First-principles data

formula & symmetry & system & method & remark & result \\
\hline
Lu–Hg pair (neutral atoms, isolated) & - & pair energy minus the sum of the isolated-atom energies, lowest state found & scalar-relativistic r2SCAN & not checked against measurements & potential energy of interaction with the atoms 1.6 Å apart 24.32 eV; potential energy of interaction with the atoms 1.8 Å apart 11.27 eV; potential energy of interaction with the atoms 2 Å apart 5.038 eV; potential energy of interaction with the atoms 2.2 Å apart 2.035 eV; potential energy of interaction with the atoms 2.4 Å apart 0.595 eV; potential energy of interaction with the atoms 2.6 Å apart -0.061 eV \\
MgAl2O4 (magnesium aluminate) & Fd-3m & spinel, [111] tension, all other stress components relaxed & RPBE & the same calculation in r2SCAN missed its lab check & theoretical tensile strength, taken at the first true-stress peak 37.3 GPa \\